Calculated properties

* PF3 [Ama2], +1.5% biaxial strain in the (100) plane: r2SCAN+D3(BJ) energy relative to the unstrained cell -0.409 meV/atom, mean in-plane stress, positive in tension 0.303 GPa
* SnB2VO6 [R-3], -2.4% axial strain along [0001] at fixed cross-section: SevenNet-l3i5 (machine-learned potential) energy relative to the unstrained cell 1.767 meV/atom, uniaxial stress, positive in tension -2.132 GPa
* CaCoF5 [C2/m], -2% biaxial strain in the (001) plane: MACE-MPA-0 (machine-learned potential) energy relative to the unstrained cell 6.602 meV/atom, mean in-plane stress, positive in tension -3.564 GPa
* Rb2TeSeS4 [P1], +2.4% uniaxial strain along [001], other dimensions held: r2SCAN+D3(BJ)-ATM energy relative to the unstrained cell 1.247 meV/atom, uniaxial stress, positive in tension 0.528 GPa
* L12 Pd3Sn, ε_biax = -1% in the (001) plane: HSE energy relative to the unstrained cell 0.492 meV/atom, mean in-plane stress, positive in tension -1.522 GPa
* InSbF6 [C2/m], +1.5% uniaxial strain along [100]: GGA-PBEsol energy relative to the unstrained cell -0.081 meV/atom, uniaxial stress, positive in tension 0.304 GPa
* scheelite-type BaMoO4 [I41/a], (001)-plane biaxial strain: +3%, cell clamped out of plane: PET-OMat-S (machine-learned potential) energy relative to the unstrained cell 11.57 meV/atom, mean in-plane stress, positive in tension 3.250 GPa
* Co3Cu3Al2 [Amm2], ε_biax = -0.75% in the (001) plane: EAM (force field) energy relative to the unstrained cell 0.602 meV/atom, mean in-plane stress, positive in tension -1.034 GPa
* SrHOCl [P63mc], (11-20)-plane biaxial strain: +2.25%, cell clamped out of plane: MACE-MPA-0 (machine-learned potential) energy relative to the unstrained cell 4.353 meV/atom, mean in-plane stress, positive in tension 1.509 GPa
* Mg2Hg2SSe3 [R3m], uniaxial strain ε = +0.75% along [1-100]: PET-OMAD-S (machine-learned potential) energy relative to the unstrained cell 0.172 meV/atom, uniaxial stress, positive in tension 0.287 GPa
* Ta7Mo [P4/mmm], (001)-plane biaxial strain: +2%, cell clamped out of plane: optPBE-vdW (remark: doubtful) energy relative to the unstrained cell 18.53 meV/atom
* GaAl4N2P3 [R3m], ε_biax = -0.8% in the (10-10) plane: BEEF-vdW energy relative to the unstrained cell 1.347 meV/atom, mean in-plane stress, positive in tension -1.619 GPa